Task: estimate the r²SCAN result for ZrO₂ in the monoclinic P21/c phase with cation-site fractions of 6.25% Gd and 6.25% Sc and a compensating O-site vacancy fraction of 3.12% (stress-free, one quasi-random Zr28Gd2Sc2O62 cell) (remark: not checked against measurements; a more distorted form of the stress-free polar phase is lower).
Answer: energy difference from the polar Pca2_1 phase, E − E(Pca2_1) -38.0 meV per formula unit

Task: estimate the r²SCAN result for an extra Li atom in amorphous sp²-bonded BN (charge +1, mean over cells' lowest sites) (remark: the glass is a bond-switching model).
Answer: net atomic charge of Li from Bader analysis 0.91 e and net spin moment 0 μ_B

Task: estimate the r2SCAN+rVV10 result for rock-salt MgO ((001) film clamped to the lattice of NbN, space group I4/mmm, pseudocubic axes a ≤ b) (remark: this method missed its lab check; r2SCAN+rVV10 missed a lab check of how strain shifts anatase's soft mode).
Answer: soft phonon frequency for polarization along a 246 cm-1, soft TO mode frequency for E ∥ b 246 cm-1, frequency of the soft mode polarized along c 518 cm-1, soft-mode fraction of the ionic dielectric constant along a 1, soft-mode share of the b-axis lattice permittivity 1 and relative weight of the soft mode in the phonon part of the permittivity (E ∥ c) 1

Q: What does LAK on r2SCAN geometries give for an O atom (neighbours Ga at 1.90 Å (which has 4 O), Ga at 1.91 Å (5 O), Ga at 1.95 Å (4 O); 2.4 Å from the defect) at interstitial H (charge 0; as H on metal; nearest metals Ga at 1.8 Å, Ga at 1.9 Å, Ga at 2.4 Å, Ga at 2.9 Å and Ga at 3.0 Å) in Ga₂O₃ in the amorphous phase (remark: a learned potential made the glass; the structure isn't a minimum in HSE06; this form is never the stable one in HSE06)?
A: The A_iso(¹⁷O) is -59.3 MHz, the ¹⁷O hyperfine tensor eigenvalue closest to zero is -47.4 MHz, the ¹⁷O hyperfine principal value (intermediate in magnitude) is -47.7 MHz and the ¹⁷O hyperfine principal value (largest in magnitude) is -82.8 MHz.

Task: estimate the HSE06 on r2SCAN geometries result for a Zn atom (bonded to 4 O; 3.49 Å from the defect) at an O vacancy holding two H (charge 0; as two H on metals; the missing O was bonded to 2 Ga and 1 Zn; nearest metals Ga at 1.9 Å, Zn at 2.1 Å, Ga at 2.5 Å, Ga at 3.1 Å and Zn at 3.4 Å) in amorphous InGaZnO4 (remark: such values missed their lab check; a learned potential made the glass).
Answer: ⁶⁷Zn quadrupole coupling C_Q (eQV_zz/h) 16.8 MHz

Task: estimate the ωB97M-V//ωB97X-D3(BJ) result for the SiCl₂(OH)⁺ + Cl dissociation pathway of isolated SiCl₃(OH)⁺ (remark: not checked against measurements).
Answer: fragmentation energy at 0 K 1.08 eV

Task: estimate the B2GP-PLYP-D3(BJ)//ωB97X-D3(BJ) result for the reaction SiF(OH)(g) + e⁻ → SiF⁺(g) + OH(g) + 2e⁻ (remark: not checked against measurements).
Answer: reaction threshold energy from thermochemistry at 0 K 12.79 eV

Q: What does r2SCAN+rVV10 give for wurtzite CaO (stress-free) (remark: not checked against measurements; the wurtzite cell's phonons weren't tested)?
A: The energy relative to the rock-salt phase is 241.4 meV per formula unit.

Task: estimate the ωB97M-V//ωB97X-D3(BJ) result for the gas-phase dissociation ZrF4(py)⁺ (in loosely held pieces) → ZrF3(py) + F⁺ (py: pyridine) (remark: not checked against measurements).
Answer: fragmentation energy at 0 K 14.11 eV

Q: What does HSE06 on r2SCAN geometries give for Si₃Ge (P-4m2) doped with arsenic to 3.8×10²⁰ cm⁻³ (3.12% of the germanium sites) (ordered alloy, periodic array of neutral dopants, at the undoped r2SCAN lattice, no spin-orbit coupling) (remark: not checked against measurements)?
A: The number of free electrons donated by each dopant atom is 1 and the calculated host bandgap before doping is 0.905 eV.

Task: estimate the RPBE result for a single Ru adatom on two layers of pseudomorphic Pt on Ru(0001) (remark: the same calculation in r2SCAN+rVV10 missed its lab check on metal adatoms; the adatom is metastable, as it's lower once it enters or rearranges the surface; the added element's arrangement is assumed).
Answer: adsorption energy relative to the free atom (negative = bound) -3.796 eV

Q: What does HISS give for the hydrogen interstitial (H_i) in the vicinity of the SiO₂–4H-SiC(1-100) interface (0.1 Å into the 4H-SiC from interface 1, bonded to 1 O at charge +1, bonded to 1 O at charge -1) (remark: one site in one model; the H stays a proton, with its electrons on the stack's own atoms; its depth differs with its charge; the same calculation in HSE06 missed its lab check)?
A: The 0/-1 CTL referenced to the 4H-SiC VBM is 2.93 eV.

Task: estimate the scalar-relativistic Hartree-Fock result for a pair of neutral H and C atoms in vacuum (lowest electronic state found, relative to the separate atoms) (remark: not checked against measurements).
Answer: interaction energy ΔE_int at 0.05 Å 1334.5 eV, interaction energy ΔE_int at 0.07 Å 868.2 eV, interaction energy ΔE_int at 0.1 Å 536.3 eV, interaction energy ΔE_int at 0.125 Å 391.1 eV, interaction energy ΔE_int at 0.15 Å 299.3 eV and interaction energy ΔE_int at 0.2 Å 191.1 eV

Q: What does B2GP-PLYP-D3(BJ)//ωB97X-D3(BJ) give for electron-impact dissociative attachment of CBrI₂ gas forming CBrI and I⁻ (remark: not checked against measurements)?
A: The reaction threshold energy from thermochemistry at 0 K is -1.00 eV.

Task: estimate the transition-state theory on r2SCAN+rVV10 result for the reaction WF6 → WF5* + F* at a full inhibitor layer of acetylacetone (enol) (bound by Hacac → C5H7O2* + ½ H2; 3.4 per nm²) on bare TiN(100) surface (1.78 nm² cell, gas at 10 Pa) (remark: not checked against measurements; a product has no bond to the surface, and might desorb; each molecule is taken to wait as the bound ion; its electronic state is in doubt; the adsorbed precursor is ionized, so this holds only at about one per cell; the product can fall back, so it assumes a further step that takes 1 s; with estimated vibrations).
Answer: log10(net TOF / s⁻¹) at 250 °C, without competing reactions -8.5, log10(net TOF / s⁻¹) at 400 °C, without competing reactions -8.5 and log10(net TOF / s⁻¹) at 550 °C, without competing reactions -9.3

Q: What does r2SCAN+rVV10 with HSE06 band edges give for the point defect Sb(As) in InAs (in the growth that favours it most, with chemical potentials relative to the elements of -0.41 eV for Sb and -0.72 eV for As) (remark: not checked against measurements)?
A: The defect formation energy at the valence band maximum (q = 0) is 0.17 eV and the ΔHf (EF = E_VBM + Eg/2) is 0.17 eV.

Task: estimate the r2SCAN on PBEsol geometries result for bismuth replacing aluminum at the pure edge (1/2)⟨110⟩ dislocation in cubic Al in Fm-3m (Burgers vector 1/2⟨110⟩, line along ⟨112⟩, glide plane (111), one defect per 9.8 Å of line) (remark: this method missed its lab check).
Answer: binding energy to the dislocation (positive = attractive) 1.03 eV

Task: estimate the r2SCAN+rVV10//rev-vdW-DF2 result for the reaction Mo(PhEt)2* → Mo(cyclo[C(CHCH3)CHCHCHCHCH])(PhEt)* + H* on Mo(110) (PhEt: ethylbenzene) (remark: the same calculation in rev-vdW-DF2 missed its lab check).
Answer: activation energy from the adsorbed reactant 0.40 eV and apparent activation energy relative to the gas-phase reactant -2.12 eV

Task: estimate the detailed balance with unit sticking on rev-vdW-DF2 result for Ni(EtCp)2 adsorbed on Si-terminated NiSi2(111) (remark: this method missed its lab check on binding energies).
Answer: log10 k_des(200 °C) in s⁻¹ 4.3, log10 k_des(300 °C) in s⁻¹ 7.1 and log10 k_des(400 °C) in s⁻¹ 8.9

Q: What does transition-state theory on optB88-vdW//r2SCAN+rVV10 (no better than guessing on published processes) give for the initial uptake of bis(ethylcyclopentadienyl)ruthenium after the inhibitor aniline (100 Pa; a full layer wherever it stays) on bare Co(0001) versus methylated amorphous SiO2 (a model of SiOCH), with 2.8 Si-CH3 and 1.4 OH per nm² (precursor at 10 Pa) (remark: r2SCAN+rVV10 missed its lab check on sticking probabilities; first steps on ideal surfaces, not a film's selectivity; one patch of a glass that a learned potential made; the slab may have a lower form; this approach missed its lab check on selectivity; uptake on Co(0001) may be too high; uptake on SiOCH is rough)?
A: The base-10 logarithm of the uptake rate on Co(0001) relative to SiOCH at 250 °C is 10.1 and the base-10 logarithm of the uptake rate on Co(0001) relative to SiOCH at 350 °C is 7.7.

Task: estimate the r²SCAN result for Cuᵢ migration in hexagonal AlTi₂C in P6₃/mmc.
Answer: Bader charge on Cu in the most stable configuration -2.40 e, local magnetic moment on Cu in the most stable configuration 0.0 μ_B, ground-state relaxation volume 8.1 Å³, shortest Cu–Al interatomic distance in the most stable configuration 2.23 angstrom and shortest Cu–Ti interatomic distance in the most stable configuration 2.85 angstrom

Task: estimate the HSE06 on r2SCAN geometries result for an In atom (bonded to 6 O; 2.73 Å from the defect) at an O vacancy holding one H (charge -1; as H on metal; the missing O was bonded to 2 In and 1 Zn; nearest metals In at 1.6 Å, In at 1.8 Å, Zn at 2.3 Å, In at 3.2 Å and In at 3.3 Å) in amorphous In-Zn oxide (In:Zn = 1:1) (remark: such values missed their lab check, which had only other elements; a learned potential made the glass; the structure isn't a minimum in HSE06; it may ionize in a larger cell; metals trap two of the electrons, and in HSE06 such forms are almost never as stable as charge +1).
Answer: nuclear quadrupole interaction constant C_Q(¹¹⁵In) 107 MHz

Q: What does ωB97X-D3(BJ) give for gaseous Rh(iPr-amd)(CO)2⁻ (doublet, anion of: dicarbonyl(N,N'-diisopropylacetamidinato)rhodium)?
A: The N-Rh-N bond angle is 59 °.

Q: What does LDA give for an anti-aligned PtSe₂ bilayer in the AbC AcB registry (sites lettered from the bottom, anions in capitals, doped by two symmetric gates, carriers at 300 K, atoms held fixed, steps are vacuum above minus below, each extrapolated to the plane midway between the outermost atoms) (remark: the same calculation in r2SCAN+rVV10 missed its lab check)?
A: The potential step ΔV at 3×10¹³ cm⁻² hole doping is 107.5 mV, the potential step ΔV at 1×10¹³ cm⁻² hole doping is 109.0 mV, the potential step ΔV at 0.3×10¹³ cm⁻² hole doping is 109.4 mV, the potential step at zero carrier density is 109.6 mV, the potential step at an electron density of 0.3×10¹³ cm⁻² is 108.5 mV and the potential step at an electron density of 1×10¹³ cm⁻² is 105.9 mV.

Q: What does r2SCAN+rVV10 give for Mg-doped BaTiO₃ perovskite (1 Mg replacing Ba per 8 f.u.) (stress-free, space group P4mm, pseudocubic axes a ≤ b ≤ c) (remark: not checked against measurements; includes local shifts around the defects)?
A: The average Ti polar off-centering along a is 0.000 angstrom, the avg. Ti polar shift ∥ b is 0.000 angstrom and the average Ti polar off-centering along c is 0.234 angstrom.

Q: What does vdW-DF2 give for BF₃/Ta(110), clean surface (coverage 0.81 per nm², intact)?
A: The d_min(F_ads-Ta_surf) is 2.26 angstrom.

Q: What does HSE06 on r2SCAN geometries give for a Ga atom (bonded to 4 O; 3.16 Å from the defect) at an O vacancy (charge +2; the missing O was bonded to 2 In and 1 Ga; nearest metals In at 2.1 Å, In at 2.7 Å, Ga at 3.0 Å, Ga at 3.1 Å and Ga at 3.2 Å) in In-Ga-O in the amorphous phase (In:Ga at. ratio 1:1) (remark: such values missed their lab check; a learned potential made the glass; includes a lasting rearrangement of the glass)?
A: The NQCC C_Q for Ga-71 is 13.0 MHz.

Q: What does ωB97M(2)//PBE0-D3(BJ) give for the gas-phase reaction SnMe3Et → SnMe2Et + Me?
A: The bond strength as the dissociation enthalpy at T = 298 K is 297.5 kJ/mol.

Q: What does r2SCAN-D4//ωB97X-D3(BJ) give for the reactant complex of the gas-phase oxidative addition Ru(dmbd)(CO)2 + SiH2Cl2 → Ru(SiH2Cl)(dmbd)Cl(CO)2 (singlet; dmbd: 2,3-dimethylbutadiene) (remark: not checked against measurements)?
A: The 298 K enthalpy referenced to the isolated reactants is -121.8 kJ/mol.

Q: What does rev-vdW-DF2 give for Al/Ir-terminated IrAl(110) with one Ir atom 2.3 Å below the surface replaced by F (F relaxes off the site) (remark: this method missed its lab check on pure metals)?
A: The ΔE for host + HF(g) → host with F replacing one Ir + ½ H₂(g) + Ir(s) is 2.13 eV and the ΔE_seg (this site minus the equivalent site at 4.4 Å depth) is -0.52 eV.

Task: estimate the ωB97M-V//PBE0-D3(BJ) result for the gas-phase reaction Sn(hmds)2 + H2O → Sn(hmds)(OH) + SiMe3(NHSiMe3) (hmds: bis(trimethylsilyl)amido) (remark: not checked against measurements; the reactants first form a complex; the barrier from the reactants' complex may be much higher).
Answer: enthalpy of activation, ΔH‡, at T = 298 K for a single step, with separated reactants as the zero of enthalpy -16.6 kJ/mol, Gibbs free energy of activation at 298 K and 1 bar (one step, relative to separated reactants) 33 kJ/mol, Gibbs free energy of activation at 500 K and 1 bar (one step, relative to separated reactants) 67 kJ/mol and Gibbs free energy of activation at 700 K and 1 bar (one step, relative to separated reactants) 101 kJ/mol

Q: What does LAK on r2SCAN geometries give for a Ga atom (bonded to 5 O; 3.81 Å from the defect) at interstitial H (charge +1; as a hydroxyl; nearest metals Ga at 2.4 Å, Ga at 2.7 Å, In at 2.7 Å, Zn at 2.8 Å and Ga at 2.9 Å) in amorphous InGaZnO_x (In/Ga/Zn molar ratio 2/3/1) (remark: such values missed their lab check; a learned potential made the glass)?
A: The NQCC C_Q for Ga-71 is -8.6 MHz.